Calculated properties

With GGA-PBEsol, we obtain for InGa₃AlSb₅ (Cm) a lattice parameter along the a axis of 7.603 Å, a b-axis lattice constant of 4.390 Å and a lattice constant c of 18.10 Å.